DFT results

formula & symmetry & system & method & remark & result \\
\hline
decomposition of adsorbed Al(N(CH$_3$)$_2$)2Br to adsorbed Al(N(CH$_3$)$_2$)2 and adsorbed Br on γ-TiAl(110) with Al termination & - & - & RPBE//rev-vdW-DF2 & this method puts whole depositions too far uphill & reaction energy (each species adsorbed separately) 0.08 eV \\
the gas-phase ion-pair formation e⁻ + Ni(CO)3(CNMe) → Ni(CO)3⁺ + CNMe⁻ (as loosely held pieces) + e⁻ & - & CNMe: methyl isocyanide & B2GP-PLYP-D3(BJ)//ωB97X-D3(BJ) & not checked against measurements; the double hybrid and the other functionals disagree & thermochemical threshold energy at 0 K 11.61 eV \\
V_O in amorphous In-Ga-Zn-O (In:Ga:Zn = 3:2:1 at. ratio) & - & mean over 5 sampled sites, local environment of O: 1 In + 2 Ga & HSE06 & a learned potential made the glass; not checked against measurements & lowest single-hop barrier (charge +2, the vacancy moves) 0.88 eV \\
beta-SiC & - & Mg in an interstitial position & r2SCAN with HSE06 band edges & a further charge may be stable; a lower state may be missing & highest stable charge 2 e; lowest stable charge 0.00 e \\
wurtzite AlN co-doped with Zn (25% of cation sites) and Ta (12.5% of cation sites) & - & zero stress, single Al$_{30}$Zn$_{12}$Ta$_6$N$_{48}$ SQS, homogeneous polarization switching via the nonpolar h-BN-like phase & r²SCAN & not checked against measurements & switching barrier 172.6 meV per formula unit; energy of the reversed state relative to the start, with the dopants left in place -5.5 meV per formula unit; spontaneous polarization (half the charge switched along c) 127.2 μC/cm² \\
low-density a-InGaZnO$_4$ model with ρ = 5.53 g·cm⁻³ & - & O atom (neighbours In at 2.07 Å (which has 5 O), In at 2.13 Å (6 O), In at 2.18 Å (6 O); 2.93 Å from the defect) at an O vacancy (charge +1; the missing O was bonded to 3 In and 1 Ga; nearest metals Ga at 1.8 Å, In at 2.3 Å, In at 2.5 Å, In at 2.7 Å and Ga at 3.3 Å) & r²SCAN & not checked against measurements; a learned potential made the glass; this form is never the stable one in HSE06 & isotropic ¹⁷O hyperfine coupling -65.7 MHz; principal ¹⁷O hyperfine value (smallest in size) -54.7 MHz; principal ¹⁷O hyperfine value (middle in size) -55.8 MHz; principal ¹⁷O hyperfine value (largest in size) -86.6 MHz \\
adsorbate-free Mo(110) & - & surface Mo atom (bonded to 2 H and 10 Mo, and to Se of the adsorbate; 0.1 Å above the adsorbate-free surface's top heavy atom) beside reacted H2Se (split into Se (on Mo) and 2 × H (on Mo)), θ = 0.89 nm⁻² & r2SCAN+rVV10 & other products may be lower & bond length Mo-H 2.01 Å; shortest bond length Mo-Mo 2.75 Å; longest bond length Mo-Mo 3.18 Å; bond length Mo-Se (to the adsorbate) 2.85 Å \\
PtAl & P2$_1$3 & free-standing wire, 0.42 nm across and running along [111],, 8 atoms/cell, cell formula Al$_4$Pt$_4$, 300 K, I ∥ wire axis & r²SCAN & not checked against measurements; partly reconstructed from the ideal cut; gapped, so only thermal carriers conduct and the value is very unsure & ballistic conductance 0.0002 G₀; ballistic conductance per cross-sectional area 0.0001 ×10¹⁵ S/m²; ratio to the bulk's ballistic conductance per area 0.0004; ratio to the bulk's conductivity (at the same constant relaxation time) 0.0001 \\
thermal ALD of IrAl on Al/Ir-terminated IrAl(110) from IrCp(CO)2, then Al(CH3)2Cl, then H2 & - & doses: 10 Pa for 2 s then 100 Pa for 10 s then 100 Pa for 10 s, with 5 s purges & a mean-field microkinetic model on rev-vdW-DF2 (worse than guessing on published processes) & this model missed its lab check; the model has no sink for the precursor's carbon, so any that stays limits growth; saturation is unsure, as dense layers rebuild the surface; no growth of IrAl, with solid Al2O3 favoured; that may be false, as this functional puts deposition too far uphill; not yet steady & net Al growth per cycle (100 °C) 0.00 atoms/nm²; net Ir growth per cycle (100 °C) 0.00 atoms/nm² \\
surface-hydroxylated (0001) α-Al$_2$O$_3$ (areal density of bridging OH = 15.3 nm⁻²) & - & C atom (in C4H12NSi; bonded to N and 3 C) of the adsorbed product of the step O-H* + SiH2(NHtBu)2 → O-SiH2(NHtBu)* + tBuNH2, θ = 0.73 nm⁻² & r2SCAN on r2SCAN+rVV10 geometries & the product may have lower forms & Bader charge of C (ground state) 0.43 e; Bader charge of C (with the core hole, counting its charge) -0.68 e; adsorbate's gain of Bader electrons with the core hole (which overstates the charge transfer) 0.09 \\
the second intermediate in the aqueous cleavage of the Si-O bond of Si(OH)3-OHf(OH)3 (a cluster model of a silicate of Hf) by HF & - & 3 further explicit waters, etchant at 1 mol/L, associative path; at this point: adduct & ωB97M-V/SMD//B3LYP-D4 & - & Si-O Wiberg bond order (bond to the leaving group) 0.48; intrinsic atomic orbital charge on the central Si 1.92 e; intrinsic atomic orbital charge on the leaving O -0.84 e; Si-F Wiberg bond order (new bond) 0.50 \\
gas-phase dissociative ionization e⁻ + AsMe → As + CH3⁺ + 2 e⁻ & - & - & B2GP-PLYP-D3(BJ)//ωB97X-D3(BJ) & not checked against measurements & thermochemical threshold energy at 0 K 12.08 eV \\
Ni/Si-terminated NiSi(111) with one Si atom 0.3 Å below the surface replaced by N & - & lattice constants ordered b < a < c, nitrogen displaced from the site upon relaxation & rev-vdW-DF2 & this method missed its lab check on pure metals & substitution energy (N taken from gaseous NH3 minus 3/2 H2, Si returned to solid Si) 1.79 eV; segregation energy (from the like site 4.9 Å deep, negative if this site is favored) -2.05 eV \\
tantalum-doped β-Ga$_2$O$_3$ (C2/m) at a doping level of 9.5×10²⁰ cm⁻³ (2.5% of the gallium sites) & - & periodic supercell, dopant charge state q = 0, site next to 6 O, undoped r2SCAN cell parameters, SOC not included & r²SCAN & not checked against measurements; one dopant per cell can't show mixed charge states & number of free electrons per dopant 1 \\
HfN & Fm$\bar{3}$m & vacancy-mediated migration of Au, on the Hf sublattice, in a pair with one Hf vacancy & PBEsol on r2SCAN geometries & not checked against measurements; activation energies built on it missed their lab check & migration barrier (in all three dimensions) 4.15 eV; top of the highest hop in which the guest moves (above the lowest guest-vacancy pair) 4.15 eV \\
α-quartz SiO2 & P3221 & C on O's site next to P on Si's site, charge +1, spin 1, about C1 symmetry, nucleus: Si with 3 O at 1.60 to 1.61 Å and 1 C at 1.82 Å, 1.82 Å from the atom with the most spin & PBEsol on HSE06 geometries & - & net spin on the atom (in its Voronoi cell) 0.022 electrons \\
noncentrosymmetric orthorhombic Pca2₁ polymorph of ZrO$_2$ & - & (001) layer biaxially strained by +3% & r2SCAN+rVV10 & - & mean Bader charge of Zr 2.69 e; mean Bader charge of O -1.35 e \\
Ba-doped SrHfO$_3$ perovskite (4 Ba replacing Sr per 8 f.u.) & - & one quasi-random cell, stress-free, space group Pmm2 & r2SCAN+rVV10 & not checked against measurements & effective coordination number of Ba 10.8; largest displacement of Ba from its ideal site 0.06 Å; mean bond length of Hf 2.079 Å; shortest bond of Hf 2.060 Å; effective coordination number of Hf 6; largest displacement of Hf from its ideal site 0.03 Å \\
O vacancy near the interface of monoclinic-phase HfO$_2$(001) on an amorphous SiO$_2$ layer & - & 5.9 Å into the monoclinic HfO2 from interface 1, total charge 0, reaction: among the atoms of the O vacancy + H2, a step that breaks Hf-H, Hf-H and Hf-H and forms Hf-H and Hf-H & r2SCAN+rVV10 & one path at one site in one model; a more direct path may be much lower; not checked against measurements & forward barrier 0.26 eV; reverse barrier 0.14 eV \\
HfO$_2$(001) (monoclinic, clean surface) & - & C atom (in C2H3O; bonded to O and C, and to O of the surface) of reacted acetic acid (split into C2H3O (on Hf and O) and OH (on Hf)), θ = 0.95 nm⁻² & HSE06 ΔSCF on r2SCAN+rVV10 geometries & its lab check passed, but had no case like this; the surface is metastable, as it has a lower form; other products may be lower; less sure, as electrons probably drifted into a level that the hole pulls down & core-level C 1s binding energy (from the vacuum level of the adsorbate-free surface, calibrated to one measured line) 295.30 eV \\
acid attack by aqueous H$_3$O⁺ that hydrolyzes the Si-O bond of the Si oxynitride model cluster Si(NHSiH$_3$)(OSiH$_3$)(OH)-OSiH$_3$ & - & plus 3 explicit H2O, etchant conc. 1 M, proceeding associatively & ωB97M-V/SMD//B3LYP-D4 & this method missed its lab check; in ωB97M-V/SMD it lies below a neighboring minimum, so is no barrier from that side & Gibbs energy of the second transition state relative to the separated reactants (H transfer, 25 °C) 41.0 kJ/mol \\
O vacancy with one H inside, in amorphous InZnO (cation ratio In:Zn = 1:3) & - & mean value over the sites & HISS & a learned potential made the glass; not checked against measurements; in r2SCAN it would probably ionise first at some sites & lowest single-hop barrier (charge +1, from H on metal to a hydroxyl) 1.46 eV \\
hydroxylated β-Ga$_2$O$_3$(010) with a terminal-OH coverage of 5.8 per nm² and a bridging-OH coverage of 5.8 per nm² & - & reaction O-ZnEt* + H2O → O-Zn(OH)* + C2H6 (co-reactant's ligand exchange; following O-H* + ZnEt2 → O-ZnEt* + C2H6; the grafted Zn is bonded to one O and two OH of the surface), surface supercell of 1.37 nm² & transition-state theory on HSE06-D3(BJ)//r2SCAN+rVV10 & r2SCAN+rVV10 missed its lab check on barriers; the barrier may be largely the molecule's release from another site & log10 of the rate of crossing the barrier in s⁻¹ (from the gas at 1 Torr, per free site, 100 °C) 3.6; log10 of the rate of crossing the barrier in s⁻¹ (from the gas at 1 Torr, per free site, 200 °C) 3.1; log10 of the rate of crossing the barrier in s⁻¹ (from the gas at 1 Torr, per free site, 300 °C) 2.8; log10 of the rate of crossing the barrier in s⁻¹ (from the gas at 1 Torr, per free site, 400 °C) 2.6; log10 of the rate constant of crossing the barrier in s⁻¹ (from the adsorbed state, 100 °C) 5.9; log10 of the rate constant of crossing the barrier in s⁻¹ (from the adsorbed state, 200 °C) 7.3 \\
bare Cu(111) & - & reaction [CH3S]* + Hf(NMe2)4 → NMe2* + [CH3S]Hf(NMe2)3 (Hf(NMe2)4 = tetrakis(dimethylamido)hafnium) at a full inhibitor layer of methanethiol (bound by MeSH → CH3S* + ½ H2; 6.1 per nm²), 1.48 nm² cell & optB88-vdW//r2SCAN+rVV10 & not checked against measurements; the separated products may be too high & reaction energy (from the separated reactants to the separated products) 1.41 eV \\